Calculated properties

compound; space group; case; functional; cleavage energy Ecl [J m⁻²]
HfZrS2Te2; P2/m; two-dimensional structure, N = 2 layers; rVV10; 0.4